At the HSE06 level, a bromine-for-oxygen substitution in m-HfO2 (charge +2, spin 1/2, on the O site with 3 Hf at a mean 2.08 Å, about C1 symmetry, nucleus: O with 3 Hf at 2.12 to 2.30 Å and 1 Br at 2.34 Å, with the most spin) (remark: this charge is never the stable one) shows a PAW-sphere p spin population of the atom of 0.490 electrons.